Crystal	System	Theory	Remark	Result
hydrogenated amorphous carbon (a-C:H) with 36% H (modelled as C96H54)	one NH3 molecule, at one cell's bottleneck, in a ring of 27 C atoms, centred 1.45 Å from the nearest atom of the undisturbed glass, closest contact H to H 1.68 Å, at the transition state	r2SCAN+rVV10	the glass is a bond-switching model; for the intact gas, which may also react with the glass	harmonic wavenumber of the guest with the glass held still (highest mode) 3650 cm-1; harmonic wavenumber of the guest with the glass held still (2nd highest mode) 3580 cm-1; harmonic wavenumber of the guest with the glass held still (3rd highest mode) 3480 cm-1; harmonic wavenumber of the guest with the glass held still (4th highest mode) 1630 cm-1; harmonic wavenumber of the guest with the glass held still (5th highest mode) 1620 cm-1; harmonic wavenumber of the guest with the glass held still (6th highest mode) 1110 cm-1
reduced-density amorphous InGaZnO₄ (ρ = 4.75 g cm⁻³)	O atom (bonded to 2 In and 1 Zn; 2.77 Å from the defect) at an O vacancy holding two H (charge 0; as two H on metals; the missing O was bonded to 2 In and 1 Ga; nearest metals Ga at 1.7 Å, In at 2.0 Å, In at 2.4 Å, Ga at 3.3 Å and Zn at 3.8 Å)	DFT-r2SCAN	such values missed their lab check; a learned potential made the glass	quadrupole coupling C_Q of ¹⁷O 4.56 MHz; field-gradient asymmetry η 0.17